Computed values

r²SCAN+rVV10 run on BiInSn2Se5 (Cmc21) finished: monolayer ionization energy = 5.39 eV, E_vac − E_CBM (monolayer) = 3.90 eV, single-layer thickness (outermost atoms, center to center) = 12.88 Å, interlayer spacing in the crystal = 9.23 Å, shortest interlayer contact = 3.43 Å
r²SCAN+rVV10 run on SrSnOSe (Pnma) finished: monolayer ionization energy = 5.30 eV, E_vac − E_CBM (monolayer) = 2.87 eV, single-layer thickness (outermost atoms, center to center) = 5.75 Å, interlayer spacing in the crystal = 6.48 Å, shortest interlayer contact = 3.45 Å
r²SCAN+rVV10 run on PaSbS4 (#12) finished: monolayer ionization energy = 6.32 eV, E_vac − E_CBM (monolayer) = 4.99 eV, single-layer thickness (outermost atoms, center to center) = 2.80 Å, strain ε of the layer when freed from the bulk = 0.0 %, interlayer spacing in the crystal = 5.77 Å, shortest interlayer contact = 3.71 Å
r²SCAN+rVV10 run on TiSn2Se6 (C2/m) finished: monolayer ionization energy = 6.00 eV, E_vac − E_CBM (monolayer) = 5.72 eV, single-layer thickness (outermost atoms, center to center) = 3.16 Å, strain ε of the layer when freed from the bulk = -0.2 %, interlayer spacing in the crystal = 6.24 Å, shortest interlayer contact = 3.75 Å
r²SCAN+rVV10 run on PbSnBr4 (C2/m) finished: monolayer ionization energy = 6.65 eV, E_vac − E_CBM (monolayer) = 4.09 eV, single-layer thickness (outermost atoms, center to center) = 3.39 Å, strain ε of the layer when freed from the bulk = -0.3 %, interlayer spacing in the crystal = 6.31 Å, shortest interlayer contact = 3.85 Å
r²SCAN+rVV10 run on PbAl(OH)2F3 (#2) finished: monolayer ionization energy = 7.83 eV, E_vac − E_CBM (monolayer) = 2.58 eV, single-layer thickness (outermost atoms, center to center) = 4.18 Å, interlayer spacing in the crystal = 4.79 Å, shortest interlayer contact = 1.67 Å
r²SCAN+rVV10 run on Na3BiO(OH)4·2H2O (#2) finished: monolayer ionization energy = 5.37 eV, E_vac − E_CBM (monolayer) = 1.15 eV, single-layer thickness (outermost atoms, center to center) = 8.47 Å, interlayer spacing in the crystal = 8.01 Å, shortest interlayer contact = 1.58 Å
r²SCAN+rVV10 run on ZrIBr (P21/m) finished: monolayer ionization energy = 4.42 eV, E_vac − E_CBM (monolayer) = 3.93 eV, single-layer thickness (outermost atoms, center to center) = 4.06 Å, strain ε of the layer when freed from the bulk = 0.0 %, interlayer spacing in the crystal = 7.12 Å, shortest interlayer contact = 3.79 Å
r²SCAN+rVV10 run on GaSnIBr4 (#12) finished: monolayer ionization energy = 6.55 eV, E_vac − E_CBM (monolayer) = 3.64 eV, single-layer thickness (outermost atoms, center to center) = 4.05 Å, interlayer spacing in the crystal = 6.98 Å, shortest interlayer contact = 3.47 Å
r²SCAN+rVV10 run on Ba3Hf2S7 (Cmmm) finished: monolayer ionization energy = 4.59 eV, E_vac − E_CBM (monolayer) = 3.56 eV, single-layer thickness (outermost atoms, center to center) = 10.14 Å, interlayer spacing in the crystal = 12.65 Å, shortest interlayer contact = 3.56 Å
r²SCAN+rVV10 run on AlSbO3 (P212121) finished: monolayer ionization energy = 6.55 eV, E_vac − E_CBM (monolayer) = 1.41 eV, single-layer thickness (outermost atoms, center to center) = 4.23 Å, interlayer spacing in the crystal = 5.58 Å, shortest interlayer contact = 2.86 Å
r²SCAN+rVV10 run on InSiTe3 (#12) finished: monolayer ionization energy = 5.50 eV, E_vac − E_CBM (monolayer) = 4.37 eV, single-layer thickness (outermost atoms, center to center) = 3.78 Å, strain ε of the layer when freed from the bulk = 0.0 %, interlayer spacing in the crystal = 7.32 Å, shortest interlayer contact = 4.21 Å
r²SCAN+rVV10 run on ordered Hf0.5Zr0.5Se2 (#12) finished: monolayer ionization energy = 5.94 eV, E_vac − E_CBM (monolayer) = 5.10 eV, single-layer thickness (outermost atoms, center to center) = 3.13 Å, strain ε of the layer when freed from the bulk = 0.0 %, interlayer spacing in the crystal = 6.35 Å, shortest interlayer contact = 3.89 Å
r²SCAN+rVV10 run on ScSb3Te6 (#166) finished: monolayer ionization energy = 5.30 eV, E_vac − E_CBM (monolayer) = 4.44 eV, single-layer thickness (outermost atoms, center to center) = 7.52 Å, strain ε of the layer when freed from the bulk = -0.3 %, interlayer spacing in the crystal = 10.39 Å, shortest interlayer contact = 4.00 Å
r²SCAN+rVV10 run on PbAc2Br2 (#166) finished: monolayer ionization energy = 4.11 eV, E_vac − E_CBM (monolayer) = 3.42 eV, single-layer thickness (outermost atoms, center to center) = 7.15 Å, strain ε of the layer when freed from the bulk = -0.3 %, interlayer spacing in the crystal = 9.91 Å, shortest interlayer contact = 3.94 Å
r²SCAN+rVV10 run on LiSbAt4 (C2/m) finished: monolayer ionization energy = 5.86 eV, E_vac − E_CBM (monolayer) = 4.30 eV, single-layer thickness (outermost atoms, center to center) = 3.74 Å, interlayer spacing in the crystal = 7.05 Å, shortest interlayer contact = 4.11 Å
r²SCAN+rVV10 run on Bi2O3 (Pbcn) finished: monolayer ionization energy = 4.92 eV, E_vac − E_CBM (monolayer) = 1.45 eV, single-layer thickness (outermost atoms, center to center) = 2.11 Å, interlayer spacing in the crystal = 5.00 Å, shortest interlayer contact = 3.15 Å
r²SCAN+rVV10 run on ordered PtTe0.5Se1.5 (#12) finished: monolayer ionization energy = 5.40 eV, E_vac − E_CBM (monolayer) = 4.37 eV, single-layer thickness (outermost atoms, center to center) = 3.21 Å, strain ε of the layer when freed from the bulk = -0.3 %, interlayer spacing in the crystal = 5.94 Å, shortest interlayer contact = 3.75 Å
r²SCAN+rVV10 run on SnTeSe4 (P2/m) finished: monolayer ionization energy = 5.71 eV, E_vac − E_CBM (monolayer) = 5.15 eV, single-layer thickness (outermost atoms, center to center) = 3.28 Å, interlayer spacing in the crystal = 6.28 Å, shortest interlayer contact = 3.68 Å
r²SCAN+rVV10 run on SnSO4 (#62) finished: monolayer ionization energy = 8.35 eV, E_vac − E_CBM (monolayer) = 3.48 eV, single-layer thickness (outermost atoms, center to center) = 5.02 Å, interlayer spacing in the crystal = 4.38 Å, shortest interlayer contact = 2.88 Å
r²SCAN+rVV10 run on Gd2SnI2 (#164) finished: monolayer ionization energy = 4.37 eV, E_vac − E_CBM (monolayer) = 4.15 eV, single-layer thickness (outermost atoms, center to center) = 7.32 Å, strain ε of the layer when freed from the bulk = 0.0 %, interlayer spacing in the crystal = 10.73 Å, shortest interlayer contact = 4.27 Å
r²SCAN+rVV10 run on LiBiI4 (P2/m) finished: monolayer ionization energy = 6.59 eV, E_vac − E_CBM (monolayer) = 4.19 eV, single-layer thickness (outermost atoms, center to center) = 3.68 Å, interlayer spacing in the crystal = 6.97 Å, shortest interlayer contact = 4.16 Å
r²SCAN+rVV10 run on Gd2PbAt2 (#164) finished: monolayer ionization energy = 4.17 eV, E_vac − E_CBM (monolayer) = 3.84 eV, single-layer thickness (outermost atoms, center to center) = 7.51 Å, strain ε of the layer when freed from the bulk = 0.0 %, interlayer spacing in the crystal = 10.98 Å, shortest interlayer contact = 4.33 Å
r²SCAN+rVV10 run on CrSeI (#63) finished: monolayer ionization energy = 5.88 eV, E_vac − E_CBM (monolayer) = 5.33 eV, single-layer total magnetization = 3 μB per formula unit, single-layer thickness (outermost atoms, center to center) = 6.05 Å, strain ε of the layer when freed from the bulk = 0.0 %, interlayer spacing in the crystal = 9.39 Å